ionizing collision of an electron with a free TeH(NCO) molecule producing Te(NCO) + H⁺ + 2e by ωB97M-V//ωB97X-D3(BJ) (remark: not checked against measurements) → thermochemical threshold at 0 K 15.99 eV
gas-phase dissociative electron attachment e⁻ + GeMe2Br → GeMeBr⁻ + CH3 by B2GP-PLYP-D3(BJ)//ωB97X-D3(BJ) (remark: not checked against measurements) → thermochemical threshold at 0 K 0.61 eV
the gas-phase dissociative electron attachment e⁻ + BiCl → Bi⁻ + Cl by CCSD(T)//ωB97X-D3(BJ) (remark: not checked against measurements) → thermochemical threshold at 0 K 1.90 eV
gas-phase dissociative ionization e⁻ + Me-amd → CH3NCCH3 + NMe⁺ (rearranged) + 2 e⁻, parent molecule: the neutral radical of the N,N'-dimethylacetamidinato ligand by ωB97M-V//ωB97X-D3(BJ) (remark: not checked against measurements) → thermochemical threshold at 0 K 11.01 eV
ionizing collision of an electron with a free MnO₂F molecule producing MnO₂ + F⁺ + 2e by ωB97M-V//ωB97X-D3(BJ) (remark: not checked against measurements; a ground state's spin is unsure) → thermochemical threshold at 0 K 21.69 eV
dissociative (e,2e) reaction of gas-phase C₂F₃Br leading to atomic F and rearranged CFBrCF⁺, parent molecule: bromotrifluoroethylene by PBE0-D3(BJ)//ωB97X-D3(BJ) (remark: a ground state's spin is unsure) → thermochemical threshold at 0 K 14.77 eV
the gas-phase dissociative ionization e⁻ + BMe2(AsH3) → BMe2 + AsH3⁺ + 2 e⁻ by r²SCAN-D4//ωB97X-D3(BJ) (remark: not checked against measurements; the neutral has a lower form) → thermochemical threshold at 0 K 10.27 eV
gas-phase negative ion formation via e⁻ + C₂Cl₄ → CCl₂CCl + Cl⁻, parent molecule: tetrachloroethylene by CCSD(T)//ωB97X-D3(BJ) (remark: not checked against measurements) → thermochemical threshold at 0 K 0.27 eV
gas-phase dissociative ionization e⁻ + pyrazole → C3H3N2 (SMILES C1=C[N]N=C1) + H⁺ + 2 e⁻ by B2GP-PLYP-D3(BJ)//ωB97X-D3(BJ) (remark: this method's mean absolute error is over its lab check's limit) → thermochemical threshold at 0 K 18.24 eV
gas-phase ion-pair formation e⁻ + InCl(NMe2) → In(NMe2)⁺ + Cl⁻ + e⁻ by ωB97M-V//ωB97X-D3(BJ) (remark: not checked against measurements) → thermochemical threshold at 0 K 5.73 eV
gas-phase dissociative electron attachment e⁻ + InBr3(OMe2) → InBr2(OMe2) + Br⁻ by PBE0-D3(BJ)//ωB97X-D3(BJ) (remark: not checked against measurements) → thermochemical threshold at 0 K 0.11 eV
gas-phase ion-pair formation e⁻ + nPrSH → CH3CH2CH2S⁺ (rearranged) + H⁻ + e⁻, parent molecule: 1-propanethiol by B2GP-PLYP-D3(BJ)//ωB97X-D3(BJ) (remark: not checked against measurements) → thermochemical threshold at 0 K 10.00 eV
the gas-phase dissociative electron attachment e⁻ + Te(NH2)(NEtMe) → Te(NH2)⁻ + NEtMe by r²SCAN-D4//ωB97X-D3(BJ) (remark: not checked against measurements) → thermochemical threshold at 0 K 0.09 eV
ionizing collision of an electron with a free SiHF₂Br molecule producing SiHFBr + F⁺ + 2e by CCSD(T)//ωB97X-D3(BJ) (remark: not checked against measurements) → thermochemical threshold at 0 K 24.14 eV
the gas-phase dissociative electron attachment e⁻ + BeMe2 → BeMe⁻ + CH3 by r²SCAN-D4//ωB97X-D3(BJ) (remark: not checked against measurements) → thermochemical threshold at 0 K 3.27 eV
the gas-phase dissociative ionization e⁻ + RhCp(CO)(SMe2) → RhCp(CO)⁺ + Me2S + 2 e⁻ by r²SCAN-D4//ωB97X-D3(BJ) (remark: not checked against measurements) → thermochemical threshold at 0 K 8.72 eV
the gas-phase ion-pair formation e⁻ + RhCp(PMe3) → RhCp⁻ + PMe3⁺ + e⁻ by PBE0-D3(BJ)//ωB97X-D3(BJ) (remark: not checked against measurements; a ground state's spin is unsure) → thermochemical threshold at 0 K 8.97 eV
gas-phase ion-pair formation e⁻ + GaCl2(Me-amd) → GaCl2⁻ + Me-amd⁺ (rearranged) + e⁻, Me-amd: N,N'-dimethylacetamidinato by ωB97M-V//ωB97X-D3(BJ) (remark: not checked against measurements) → thermochemical threshold at 0 K 9.18 eV
gas-phase DEA pathway from RuH(PF₃) to the fragment anion PF₃⁻ and its neutral counterpart RuH by ωB97M-V//ωB97X-D3(BJ) (remark: not checked against measurements) → thermochemical threshold at 0 K 2.29 eV
the gas-phase dissociative ionization e⁻ + SnMe3(NHtBu) → SnMe3⁺ + NHtBu + 2 e⁻ by B2GP-PLYP-D3(BJ)//ωB97X-D3(BJ) (remark: not checked against measurements) → thermochemical threshold at 0 K 9.38 eV
gas-phase dissociative ionization e⁻ + n-C3F7I → CF3CFCF2I + F⁺ + 2 e⁻, parent molecule: heptafluoro-1-iodopropane by ωB97M-V//ωB97X-D3(BJ) → thermochemical threshold at 0 K 22.35 eV
YCl₃⁻ + AsH₃⁺ ion-pair channel of gas-phase YCl₃(AsH₃) under electron impact by B2GP-PLYP-D3(BJ)//ωB97X-D3(BJ) (remark: not checked against measurements) → thermochemical threshold at 0 K 9.00 eV
gas-phase dissociative ionization e⁻ + GaCl3(thf) → GaCl2(thf)⁺ + Cl + 2 e⁻, thf: tetrahydrofuran by B2GP-PLYP-D3(BJ)//ωB97X-D3(BJ) (remark: not checked against measurements) → thermochemical threshold at 0 K 10.74 eV
gas-phase dissociative ionization e⁻ + AlMe(iBu) → Al(iBu) + CH3⁺ + 2 e⁻ by PBE0-D3(BJ)//ωB97X-D3(BJ) (remark: not checked against measurements) → thermochemical threshold at 0 K 12.04 eV
gas-phase dissociative ionization e⁻ + RuCpH(CO) → RuCpH⁺ + CO + 2 e⁻ by PBE0-D3(BJ)//ωB97X-D3(BJ) (remark: not checked against measurements) → thermochemical threshold at 0 K 9.36 eV
gas-phase dissociative ionization e⁻ + AlMe2(tBu) → AlMe2⁺ + tBu + 2 e⁻ by B2GP-PLYP-D3(BJ)//ωB97X-D3(BJ) (remark: not checked against measurements) → thermochemical threshold at 0 K 9.01 eV
the gas-phase dissociative ionization e⁻ + AlHI2 → AlHI⁺ + I + 2 e⁻ by r²SCAN-D4//ωB97X-D3(BJ) (remark: not checked against measurements) → thermochemical threshold at 0 K 10.67 eV
gas-phase ion-pair formation e⁻ + HfF4(NMe3) → HfF3(NMe3)⁺ + F⁻ + e⁻ by ωB97M-V//ωB97X-D3(BJ) (remark: not checked against measurements) → thermochemical threshold at 0 K 9.05 eV
the gas-phase ion-pair formation e⁻ + MoO2I2 → MoOI2⁺ + O⁻ + e⁻ by r²SCAN-D4//ωB97X-D3(BJ) (remark: not checked against measurements) → thermochemical threshold at 0 K 13.23 eV
dissociative electron ionisation of isolated RuO(OH)₂ (products: RuO(OH), OH⁺, 2 e⁻) by PBE0-D3(BJ)//ωB97X-D3(BJ) (remark: not checked against measurements; a ground state's spin is unsure) → thermochemical threshold at 0 K 16.46 eV
the gas-phase dissociative ionization e⁻ + ZnEt(nBu) → ZnEt + nBu⁺ (rearranged) + 2 e⁻ by B2GP-PLYP-D3(BJ)//ωB97X-D3(BJ) (remark: not checked against measurements) → thermochemical threshold at 0 K 9.86 eV
gas-phase dissociative ionization e⁻ + Pd(acac)2 → Pd(acac)⁺ + acac + 2 e⁻, acac: acetylacetonato by PBE0-D3(BJ)//ωB97X-D3(BJ) (remark: not checked against measurements) → thermochemical threshold at 0 K 10.91 eV